{"formula": "Si-I", "case": "defect pair of the H interstitial and the H interstitial, charge 0, nearly D2d symmetry, local vibrational mode: the 2nd highest of 4, mainly a rattling of the whole H2 molecule", "xc": "HSE06 at r2SCAN's lattice", "vibrational wavenumber in the harmonic approximation using a cell with 64 sites and a single k point [cm^-1]": 758}
{"formula": "MgO", "sg": "Fm-3m", "case": "fully relaxed (110)[1-10] shear deformation", "xc": "r2SCAN meta-GGA", "ε_⊥ (normal to the slip plane) at shear strain γ = 1.4% [%]": 0.0, "ε_⊥ (normal to the slip plane) at shear strain γ = 3.5% [%]": 0.1, "ε_⊥ (normal to the slip plane) at shear strain γ = 7% [%]": 0.5, "ε_⊥ (normal to the slip plane) at shear strain γ = 10.5% [%]": 1.2, "ε_⊥ (normal to the slip plane) at shear strain γ = 14% [%]": 2.0}